Calculated properties

* monoclinic Sc4CNSeS (P2/m, no. 10): vdW-DF-cx (remark: doubtful: it includes the strain energy of another functional's geometry) mixing enthalpy with respect to P2/m Sc4CNSe2 and P2/m Sc4CNS2 10.50 meV/atom